Simulation summary

r2SCAN+rVV10 run on AgMn₂Te₄ in Fd-3m, no. 227 finished: energy of formation = -0.35 eV/atom
DFT-r2SCAN run on SrCuO2 in Cmcm finished: shear modulus = 48.5 GPa, Young's modulus = 125 GPa, Poisson ratio = 0.29, density = 5.34 g/cm³, hydrostatic bulk modulus = 91.5 GPa, universal anisotropy index = 1.7; vs measured: density 5.32 g/cm³ (single crystal, X-ray density)
r2SCAN+U run on titanium monoxide (TiO) in P-6m2, no. 187 finished: field gradient Vzz (Ti) = 1.53 ×10²¹ V/m², field gradient's asymmetry (Ti) = 0.00, quadrupole coupling size (Ti) = 9.14 MHz, highest NQR line (Ti) = 1.96 MHz, field gradient Vzz (O) = 0.72 ×10²¹ V/m², field gradient's asymmetry (O) = 0.00
DFT-r2SCAN run on Ca2Ga3Ge in Pmm2 finished: states at the Fermi level = 0.25 per eV per atom
r2SCAN+U run on Bi₂NiCrO₆ in P2₁/c, no. 14 finished: mean Bader basin volume (Bi) = 15.8 Å³, mean Bader basin volume (Ni) = 8.5 Å³, mean Bader basin volume (Cr) = 7.1 Å³, mean Bader basin volume (O) = 11.5 Å³
r2SCAN+U shifted to the HSE06 gap run on Ca2Fe(PO4)2·2H2O in P-1 finished: refractive index at long wavelengths = 1.68, electronic permittivity = 2.81, refractive index at 589 nm = 1.69, birefringence at long wavelengths = 0.025, birefringence at 589 nm = 0.026, Abbe number = 66
DFT-r2SCAN run on antiperovskite Y3TlC in Pm-3m finished: absorption of a small sphere in water (400 to 700 nm) = 12 μm²/μm³, absorption of a small sphere in water (700 to 1350 nm) = 3.7 μm²/μm³
DFT-r2SCAN run on Rb₃Hg₂Cl₂F₅ in I4/mmm, no. 139 finished: mean electron mass = 0.51 m_e
DFT-r2SCAN run on U₂SbN₂ in I4/mmm, no. 139 finished: states at the Fermi level = 0.47 per eV per atom
DFT-r2SCAN run on CrPd₅As in P4/mmm, no. 123 finished: energy of formation = -0.30 eV/atom
DFT-r2SCAN run on Ti₃Pt₃Al₂ in P6₃/mcm, no. 193 finished: states at Fermi level with spin-orbit coupling = 0.41 per eV per atom, cohesive energy with spin-orbit coupling = 5.53 eV/atom
DFT-r2SCAN run on ThOs₂Ge₂ in I4/mmm, no. 139 finished: quadrupole coupling size (Ge) = 27.1 MHz, highest NQR line (Ge) = 4.52 MHz
DFT-r2SCAN run on BaPd₂Ge₂ in Cmcm, no. 63 (remark: metallic, and in good metals electrons carry most of the heat) finished: bulk over shear modulus = 2.35, longitudinal sound speed = 3.52 km/s, transverse sound speed = 1.84 km/s, mean sound speed = 2.05 km/s, Debye temperature = 214 K, minimum lattice thermal conductivity = 0.49 W/(m K)
r2SCAN+rVV10 run on K₂MnPo₂ in Ibam, no. 72 finished: sizes of spin moments (with spin-orbit coupling, Mn) = 4.34 μB
r2SCAN+rVV10 run on Ca₂ZnSb₂ in Pnma, no. 62 finished: electrons per atom (filled shells, Zn 3d) = 10, band centre from the valence band top (filled shells, Zn 3d) = -7.65 eV, electrons per atom (filled shells, Sb 5s) = 1.8, band centre from the valence band top (filled shells, Sb 5s) = -9.39 eV, electrons per atom (filled shells, Sb 5p) = 4.8, band centre from the valence band top (filled shells, Sb 5p) = -2.32 eV
DFT-r2SCAN run on CrTiO₄(SO₄) in P1, no. 1 finished: hole mass (at 21° from [011]) = 36 m_e